Calculations on the (100) surface of Cd3SSeTe (space group Imm2) (4.4 Å film) with WC yield an ionization energy of 5.41 eV.
With r2SCAN+rVV10, we obtain for the PbAl$_{2}$ZrO$_{6}$ (11-20) surface (space group P-3m1, No. 164) (film 6.9 angstroms in thickness) an ionization energy of 4.65 eV.
Calculations on a sheet of Sn$_{4}$Ge$_{4}$Se$_{5}$Te$_{3}$ (space group Pm, No. 6) (1L nanosheet) with DFT-HSE06 (remark: doubtful) yield an ionization energy of 4.30 eV.
Calculations on the Rb$_{2}$Ni$_{3}$S$_{4}$ (110) surface (space group Fmmm, No. 69) (film 5.0 angstroms in thickness) with DFT-r2SCAN yield an ionization energy of 3.02 eV.
With DFT-r2SCAN, we obtain for the PdTl$_{2}$F$_{6}$ (10-11) surface (space group P-3m1, No. 164) (film 10.4 angstroms in thickness) an ionization energy of 7.82 eV.
Calculations on the (100) surface of BaGaAl (space group P4/nmm) (4.4 Å film) with PBEsol+D3(BJ) yield an ionization energy of 2.77 eV.
With PBEsol+D3, we obtain for the MgHg$_{2}$SeTe$_{2}$ (010) surface (space group Cm, No. 8) (film 6.8 angstroms in thickness) an ionization energy of 5.30 eV.
Calculations on the GaAl$_{3}$As$_{2}$Sb$_{2}$ (11-20) surface (space group P3m1, No. 156) (film 6.3 angstroms in thickness) with DFT-HSE06 yield an ionization energy of 5.52 eV.
Calculations on the MgCd$_{4}$Te$_{5}$ (11-20) surface (space group R3m, No. 160) (film 4.6 angstroms in thickness) with HISS yield an ionization energy of 6.23 eV.
With DFT-HSE06, we obtain for the (110) surface of KO (space group Cmce) (7.2 Å film) an ionization energy of 3.15 eV.
With r2SCAN+D3(BJ)-ATM+SOC, we obtain for the NbAsO$_{5}$ (100) surface (space group P4/n, No. 85) (film 6.6 angstroms in thickness) an ionization energy of 8.41 eV.
Calculations on a sheet of MgSb$_{2}$F$_{8}$ (space group C2/m, No. 12) (1L nanosheet) with SCAN yield an ionization energy of 7.20 eV.
Calculations on a sheet of Na$_{2}$HfI$_{6}$ (space group R-3, No. 148) (2L) with rev-vdW-DF2 yield an ionization energy of 6.65 eV.
Calculations on the Bi$_{2}$Te$_{2}$Se (010) surface (space group P2$_{1}$/m, No. 11) (film 4.3 angstroms in thickness) with HSE12s yield an ionization energy of 5.68 eV.
Calculations on the Li$_{2}$BrI (010) surface (space group Cm, No. 8) (film 6.5 angstroms in thickness) with DFT-PBEsol yield an ionization energy of 6.51 eV.
With DFT-HSE06, we obtain for the (10-10) surface of Cd3S2Se (space group P63mc) (7.3 Å film) an ionization energy of 6.32 eV.